Computed values

crystal & symmetry & method & result \\
\hline
C4H8N4 & P21/c, No. 14 & r²SCAN+rVV10 & hole mass (normal to the bc plane) 3.6 m_e; hole mass (along b) 6.5 m_e; hole mass (along c) 15 m_e \\
C7H5AlCl2O2 & P-1 & r²SCAN+rVV10 & hole mass (along a) 5.8 m_e; hole mass (at 5° from b) 16 m_e \\
VNa6F12 & P-1, No. 2 & r²SCAN & hole mass (along [10−1]) 40 m_e \\
Y3AlSe6 & Cmc21 & r²SCAN+rVV10 & hole mass (along a) 0.35 m_e; hole mass (along c) 1.1 m_e; hole mass (along b) 15 m_e \\
KCdRhF6 & Imma & r²SCAN & hole mass (along b) 1.6 m_e; hole mass (along a) 45 m_e \\
LaSrPSe & R3m, No. 160 & r²SCAN+rVV10 & hole mass (in the ab plane) 1.0 m_e; hole mass (along c) 0.98 m_e \\
TaCs5O4F2 & Amm2, No. 38 & r²SCAN+rVV10 & hole mass (along a) 1.6 m_e; hole mass (along b) 29 m_e \\
Na2Sb4O7 & C2/c, No. 15 & r²SCAN & hole mass (along b) 1.6 m_e; hole mass (normal to the ab plane) 2.2 m_e; hole mass (along a) 2.7 m_e \\
Hf2Sb2S7 & Imm2, No. 44 & r²SCAN+rVV10 & hole mass (along b) 0.68 m_e; hole mass (along a) 2.2 m_e; hole mass (along c) 4.1 m_e \\
C4H10K2O12P4Zn2 & P-1 & r²SCAN+rVV10 & hole mass (at 18° from [1−11]) 7.3 m_e; hole mass (at 22° from [011]) 11 m_e; hole mass (at 15° from the normal to the bc plane) 25 m_e \\
ScCuSrSe3 & P21/m, No. 11 & r²SCAN & hole mass (along b) 0.38 m_e; hole mass (at 11° from [101]) 2.8 m_e; hole mass (at 6° from [10−1]) 17 m_e \\
ZnLi3Na3F8 & R-3m, No. 166 & r²SCAN & hole mass (in the ab plane) 6.7 m_e; hole mass (along c) 14 m_e \\